PET-MAD-S 1.6 (machine-learned potential) predicts that Ge3Sn3N8 in P-6 (-2.4% biaxial strain in the (0001) plane) has an energy relative to the unstrained cell of 12.09 meV/atom and a mean in-plane stress, positive in tension of -5.574 GPa. SevenNet-0 (machine-learned potential) gives Nb1 O8 Ta2 V1 in Cmm2 a lowest optical phonon at the zone centre (negative if imaginary) of 68.72 cm⁻¹. MACE-MPA-0 (machine-learned potential) predicts that Hf2ZrNbO8 in Pmm2 has a formation energy of -3.34 eV per atom. MACE-MPA-0 (machine-learned potential) predicts that Al1 Ga1 In2 Sb4 in Pmm2 has a bulk modulus of 46 GPa.